SOGGA predicts that trigonal Sn4Ge7C [P3m1] has a calculated bandgap energy of 0.00 eV. PET-OMat-S (machine-learned potential) predicts that orthorhombic HfNbFe [Imma] (remark: without LO-TO splitting) has a highest-frequency Γ mode without LO–TO splitting of 317 cm-1. DFT-LDA predicts that AgGa4AlTe8 [P-42m] has a Hill shear modulus of 18.70 GPa, a Hill-averaged Young's modulus of 48.20 GPa, an elastic modulus C11 of 58.09 GPa, an elastic modulus C12 of 35.94 GPa and an elastic modulus C13 of 26.79 GPa. mBEEF gives rhombohedral Ca2Pt3Cu [R-3m] a ΔHf of -0.89 eV per atom.